Bi2MnGeS6 (R3) by r2SCAN → mean Bader charge (Bi) 1.42 e, mean Bader charge (Mn) 1.29 e, mean Bader charge (Ge) 1.36 e, mean Bader charge (S) -0.91 e
orthorhombic AgEu (Pnma) by r2SCAN → width of hyperbolic range 0.00 eV, mean interband ε2 from 800 to 2500 nm 33